Computed values

formula	symmetry	functional	net magnetic moment μ [μB per atom]
SnMg6O8	Fm-3m, no. 225	r²SCAN	0.0